Simulation summary

When one Cl atom replacing one O atom in amorphous In-Ga-Zn oxide (In:Ga:Zn atomic ratio 1:2:1) (oxygen site, nearest neighbors in the defect-free cell: Zn 1.99 Å, In 2.16 Å, Ga 2.18 Å, In 2.23 Å) is calculated with HSE06 (relaxed in HSE06) (remark: a learned potential made the glass; not checked against measurements; one site in one model), the reaction energy ΔE for V_O (charge 0) + ½Cl2 → filled site (charge +1) with EF at the conduction band minimum (negative if favourable) is -1.52 eV and the reaction energy ΔE for V_O (charge +2) + ½Cl2 → filled site (charge +1) with EF at the conduction band minimum (negative if favourable) is -2.36 eV. When F on O's site in amorphous In-Zn oxide (In:Zn = 1:3) (at an O site originally bonded to In at 2.08 Å, In at 2.11 Å, Zn at 2.15 Å, In at 2.35 Å) is calculated with hybrid DFT (HSE06) (remark: a learned potential made the glass; not checked against measurements; one site in one model), the reaction energy ΔE for V_O (charge 0) + ½F2 → filled site (charge +1) with EF at the conduction band minimum (negative if favourable) is -3.98 eV and the reaction energy ΔE for V_O (charge +2) + ½F2 → filled site (charge +1) with EF at the conduction band minimum (negative if favourable) is -3.48 eV. When one N atom replacing one O atom in amorphous In-Ga-Zn oxide (In:Ga:Zn atomic ratio 3:2:1) (on the oxygen site formerly bound to gallium at 1.89 Å, zinc at 1.94 Å and indium at 2.18 and 2.49 Å) is calculated with HISS (remark: a learned potential made the glass; not checked against measurements, and a related check on crystals missed; one site in one model), the reaction energy ΔE for V_O (charge 0) + ½N2 → filled site (charge -1) with EF at the conduction band minimum (negative if favourable) is -0.74 eV and the reaction energy ΔE for V_O (charge +2) + ½N2 → filled site (charge -1) with EF at the conduction band minimum (negative if favourable) is -1.44 eV. We ran HISS on N-doped amorphous Ga-Zn-O (one N_O, Ga:Zn = 2:1) (at an O position whose bonds measured 1.81 and 1.88 Å to Ga and 1.99 Å to Zn before the defect was introduced) (remark: a learned potential made the glass; not checked against measurements, and a related check on crystals missed; one site in one model) and found that its reaction energy ΔE for V_O (charge 0) + ½N2 → filled site (charge -1) with EF at the conduction band minimum (negative if favourable) is -0.66 eV and its reaction energy ΔE for V_O (charge +2) + ½N2 → filled site (charge -1) with EF at the conduction band minimum (negative if favourable) is -1.47 eV. We ran HSE06 (relaxed in HSE06) on N-doped amorphous In-Ga-O (one N_O, In:Ga = 1:1) (4-fold O site, pre-defect distances 1.82/2.01 Å to Ga and 2.16/2.20 Å to In) (remark: a learned potential made the glass; not checked against measurements, and a related check on crystals missed; one site in one model; includes a lasting rearrangement of the glass) and found that its reaction energy ΔE for V_O (charge 0) + ½N2 → filled site (charge -1) with EF at the conduction band minimum (negative if favourable) is 0.81 eV and its reaction energy ΔE for V_O (charge +2) + ½N2 → filled site (charge -1) with EF at the conduction band minimum (negative if favourable) is 1.30 eV. When a substitutional nitrogen impurity (N_O) in amorphous Ga2O3 (in place of an O atom that had three Ga nearest neighbors at 1.79, 1.86 and 1.98 Å) is calculated with HISS (remark: a learned potential made the glass; not checked against measurements, and a related check on crystals missed; one site in one model), the reaction energy ΔE for V_O (charge 0) + ½N2 → filled site (charge -1) with EF at the conduction band minimum (negative if favourable) is -1.07 eV and the reaction energy ΔE for V_O (charge +2) + ½N2 → filled site (charge -1) with EF at the conduction band minimum (negative if favourable) is -4.36 eV. When one N atom replacing one O atom in amorphous In-Ga-Zn oxide (In:Ga:Zn atomic ratio 1:3:2) (in place of an O atom that had three Ga nearest neighbors at 1.85, 1.87 and 1.89 Å) is calculated with DFT (r2SCAN) (remark: a learned potential made the glass; not checked against measurements, and a related check on crystals missed; one site in one model), the reaction energy ΔE for V_O (charge 0) + ½N2 → filled site (charge -1) with EF at the conduction band minimum (negative if favourable) is -1.14 eV and the reaction energy ΔE for V_O (charge +2) + ½N2 → filled site (charge -1) with EF at the conduction band minimum (negative if favourable) is -0.49 eV. When one F atom replacing one O atom in amorphous In-Ga-Zn oxide (In:Ga:Zn atomic ratio 2:3:1) (on the oxygen site formerly bound to gallium at 1.86 Å, zinc at 2.05 Å and indium at 2.10 and 2.30 Å) is calculated with hybrid DFT (HSE06) (remark: a learned potential made the glass; not checked against measurements; one site in one model), the reaction energy ΔE for V_O (charge 0) + ½F2 → filled site (charge +1) with EF at the conduction band minimum (negative if favourable) is -3.94 eV and the reaction energy ΔE for V_O (charge +2) + ½F2 → filled site (charge +1) with EF at the conduction band minimum (negative if favourable) is -3.27 eV. We ran HISS on N on O's site in amorphous In-Ga-Zn oxide (In:Ga:Zn = 1:1:2) (at an O site originally bonded to Zn at 1.92 Å, Zn at 1.95 Å, In at 2.11 Å) (remark: a learned potential made the glass; not checked against measurements, and a related check on crystals missed; one site in one model) and found that its reaction energy ΔE for V_O (charge 0) + ½N2 → filled site (charge -1) with EF at the conduction band minimum (negative if favourable) is 0.25 eV and its reaction energy ΔE for V_O (charge +2) + ½N2 → filled site (charge -1) with EF at the conduction band minimum (negative if favourable) is -0.44 eV. We ran HSE06 (relaxed in HSE06) on F-doped amorphous In-Zn-O (one F_O, In:Zn = 2:1) (avg. over sites) (remark: a learned potential made the glass; not checked against measurements) and found that its reaction energy ΔE for V_O (charge +2) + ½F2 → filled site (charge +1) with EF at the conduction band minimum (negative if favourable) is -3.80 eV. We ran HSE06 (relaxed in HSE06) on F on O's site in amorphous InGaZnO4 (at an O site originally bonded to Ga at 1.83 Å, Zn at 1.93 Å, Zn at 1.96 Å) (remark: a learned potential made the glass; not checked against measurements; one site in one model) and found that its reaction energy ΔE for V_O (charge 0) + ½F2 → filled site (charge +1) with EF at the conduction band minimum (negative if favourable) is -4.21 eV and its reaction energy ΔE for V_O (charge +2) + ½F2 → filled site (charge +1) with EF at the conduction band minimum (negative if favourable) is -3.70 eV. We ran HISS on F on O's site in amorphous In-Ga-Zn oxide (In:Ga:Zn = 1:3:6) (at an O site originally bonded to Ga at 1.82 Å, Ga at 1.83 Å, Zn at 1.98 Å) (remark: a learned potential made the glass; not checked against measurements; one site in one model) and found that its reaction energy ΔE for V_O (charge 0) + ½F2 → filled site (charge +1) with EF at the conduction band minimum (negative if favourable) is -3.62 eV and its reaction energy ΔE for V_O (charge +2) + ½F2 → filled site (charge +1) with EF at the conduction band minimum (negative if favourable) is -5.89 eV.